Crystal, Symmetry, Functional, Result
NaAc₅S₈, I4̄, r²SCAN+rVV10, mean Bader basin volume V_Bader of Na 10.0 Å3; mean Bader basin volume V_Bader of Ac 23.6 Å3; mean Bader basin volume V_Bader of S 29.4 Å3
C₄H₁₄Br₂N₂, P2₁/c, r²SCAN+rVV10, mean Bader basin volume V_Bader of C 8.2 Å3; mean Bader basin volume V_Bader of H 5.1 Å3; mean Bader basin volume V_Bader of N 13.0 Å3; mean Bader basin volume V_Bader of Br 42.3 Å3
Cs2Mo3As3, P-6m2, r²SCAN+rVV10, mean Bader basin volume V_Bader of Cs 39.5 Å3; mean Bader basin volume V_Bader of Mo 15.4 Å3; mean Bader basin volume V_Bader of As 32.3 Å3
La₄IrAu₂, C2/m, r2SCAN meta-GGA, mean Bader basin volume V_Bader of La 28.9 Å3; mean Bader basin volume V_Bader of Ir 35.3 Å3; mean Bader basin volume V_Bader of Au 31.6 Å3
Y₈NTe₃S₃, R3̄m, r²SCAN+rVV10, mean Bader basin volume V_Bader of Y 18.3 Å3; mean Bader basin volume V_Bader of N 18.2 Å3; mean Bader basin volume V_Bader of Te 40.9 Å3; mean Bader basin volume V_Bader of S 29.6 Å3
K₂CaCu₆O₂(AsO₄)₄, C2, r²SCAN+U, mean Bader basin volume V_Bader of K 20.9 Å3; mean Bader basin volume V_Bader of Ca 12.3 Å3; mean Bader basin volume V_Bader of Cu 10.1 Å3; mean Bader basin volume V_Bader of As 7.7 Å3; mean Bader basin volume V_Bader of O 14.7 Å3
scheelite-type potassium perruthenate, -, r2SCAN meta-GGA, mean Bader basin volume V_Bader of K 19.2 Å3; mean Bader basin volume V_Bader of Ru 11.3 Å3; mean Bader basin volume V_Bader of O 17.5 Å3
ZrZn, Pnma, r2SCAN meta-GGA, mean Bader basin volume V_Bader of Zr 17.3 Å3; mean Bader basin volume V_Bader of Zn 20.0 Å3
anti-ThCr2Si2-type Ce2BiO2, I4/mmm, r2SCAN meta-GGA, mean Bader basin volume V_Bader of Ce 19.7 Å3; mean Bader basin volume V_Bader of Bi 43.8 Å3; mean Bader basin volume V_Bader of O 13.1 Å3
TaMo₅, Cmmm, r2SCAN meta-GGA, mean Bader basin volume V_Bader of Ta 15.0 Å3; mean Bader basin volume V_Bader of Mo 16.2 Å3
Sc4Pt2AgAu, R-3m, r2SCAN meta-GGA, mean Bader basin volume V_Bader of Sc 10.7 Å3; mean Bader basin volume V_Bader of Pt 28.4 Å3; mean Bader basin volume V_Bader of Ag 22.4 Å3; mean Bader basin volume V_Bader of Au 26.4 Å3
Rb2ThI4Br2, C2/m, r²SCAN+rVV10, mean Bader basin volume V_Bader of Rb 32.0 Å3; mean Bader basin volume V_Bader of Th 22.0 Å3; mean Bader basin volume V_Bader of I 53.2 Å3; mean Bader basin volume V_Bader of Br 42.0 Å3
Hf₂Pt₉Ag, P4/mmm, r2SCAN meta-GGA, mean Bader basin volume V_Bader of Hf 11.2 Å3; mean Bader basin volume V_Bader of Pt 17.2 Å3; mean Bader basin volume V_Bader of Ag 13.9 Å3
Sc₅ZnAl₄, P4/mmm, r2SCAN meta-GGA, mean Bader basin volume V_Bader of Sc 12.6 Å3; mean Bader basin volume V_Bader of Zn 23.9 Å3; mean Bader basin volume V_Bader of Al 25.9 Å3
CaCo₃As₂, C2/m, r2SCAN meta-GGA, mean Bader basin volume V_Bader of Ca 13.4 Å3; mean Bader basin volume V_Bader of Co 12.2 Å3; mean Bader basin volume V_Bader of As 21.8 Å3
Cs₂AgAsI₆, Fm3̄m, r²SCAN+rVV10, mean Bader basin volume V_Bader of Cs 40.4 Å3; mean Bader basin volume V_Bader of Ag 19.7 Å3; mean Bader basin volume V_Bader of As 18.6 Å3; mean Bader basin volume V_Bader of I 45.8 Å3
LaAg2GaSn, P4/nmm, r2SCAN meta-GGA, mean Bader basin volume V_Bader of La 24.3 Å3; mean Bader basin volume V_Bader of Ag 22.5 Å3; mean Bader basin volume V_Bader of Ga 19.0 Å3; mean Bader basin volume V_Bader of Sn 26.1 Å3
AgInSeS, Cc, r²SCAN+rVV10, mean Bader basin volume V_Bader of Ag 23.0 Å3; mean Bader basin volume V_Bader of In 20.0 Å3; mean Bader basin volume V_Bader of Se 32.2 Å3; mean Bader basin volume V_Bader of S 27.9 Å3
ZnGa₄Al₇, P3̄m1, r2SCAN meta-GGA, mean Bader basin volume V_Bader of Zn 16.8 Å3; mean Bader basin volume V_Bader of Ga 18.4 Å3; mean Bader basin volume V_Bader of Al 14.8 Å3
Cs2RbCu2F7, I4/mmm, r²SCAN+U, mean Bader basin volume V_Bader of Cs 33.0 Å3; mean Bader basin volume V_Bader of Rb 21.7 Å3; mean Bader basin volume V_Bader of Cu 8.9 Å3; mean Bader basin volume V_Bader of F 13.6 Å3
TlSr₂AtO₆, R3, r2SCAN meta-GGA, mean Bader basin volume V_Bader of Tl 15.8 Å3; mean Bader basin volume V_Bader of Sr 17.4 Å3; mean Bader basin volume V_Bader of At 14.4 Å3; mean Bader basin volume V_Bader of O 15.0 Å3
Pd₇Bi, Fm3̄m, r2SCAN meta-GGA, mean Bader basin volume V_Bader of Pd 15.8 Å3; mean Bader basin volume V_Bader of Bi 17.4 Å3
HgVAsO6, P312, r2SCAN meta-GGA, mean Bader basin volume V_Bader of Hg 17.6 Å3; mean Bader basin volume V_Bader of V 6.2 Å3; mean Bader basin volume V_Bader of As 5.8 Å3; mean Bader basin volume V_Bader of O 12.4 Å3
magnesium selenite, Pnma, r2SCAN meta-GGA, mean Bader basin volume V_Bader of Mg 4.9 Å3; mean Bader basin volume V_Bader of Se 11.9 Å3; mean Bader basin volume V_Bader of O 13.4 Å3
BaGeSe₂, Pmc2₁, r²SCAN+rVV10, mean Bader basin volume V_Bader of Ba 25.9 Å3; mean Bader basin volume V_Bader of Ge 22.5 Å3; mean Bader basin volume V_Bader of Se 33.3 Å3
Y2PtSi3, Imm2, r2SCAN meta-GGA, mean Bader basin volume V_Bader of Y 15.3 Å3; mean Bader basin volume V_Bader of Pt 27.6 Å3; mean Bader basin volume V_Bader of Si 19.5 Å3
ordered In₂.₅Ga₀.₅Bi, Pbam, r²SCAN+rVV10, mean Bader basin volume V_Bader of In 26.3 Å3; mean Bader basin volume V_Bader of Ga 20.5 Å3; mean Bader basin volume V_Bader of Bi 30.6 Å3
SrIrGe₃, I4mm, r2SCAN meta-GGA, mean Bader basin volume V_Bader of Sr 18.0 Å3; mean Bader basin volume V_Bader of Ir 24.5 Å3; mean Bader basin volume V_Bader of Ge 19.6 Å3
FeTa4Te4, Pbam, r²SCAN+rVV10, mean Bader basin volume V_Bader of Fe 13.1 Å3; mean Bader basin volume V_Bader of Ta 15.6 Å3; mean Bader basin volume V_Bader of Te 39.7 Å3
yttrium fluorosulfide, C2/m, r2SCAN meta-GGA, mean Bader basin volume V_Bader of Y 13.7 Å3; mean Bader basin volume V_Bader of S 30.8 Å3; mean Bader basin volume V_Bader of F 13.8 Å3
Cr(PO4)F, C2/c, r²SCAN+U, mean Bader basin volume V_Bader of Cr 6.7 Å3; mean Bader basin volume V_Bader of P 2.7 Å3; mean Bader basin volume V_Bader of O 14.9 Å3; mean Bader basin volume V_Bader of F 12.5 Å3
NaCuCdS₂, P3m1, r2SCAN meta-GGA, mean Bader basin volume V_Bader of Na 9.1 Å3; mean Bader basin volume V_Bader of Cu 16.0 Å3; mean Bader basin volume V_Bader of Cd 19.2 Å3; mean Bader basin volume V_Bader of S 27.9 Å3